SrAgAuSiTe$_3$Se (P1) | LDA | calculated smallest direct gap: 0.567 eV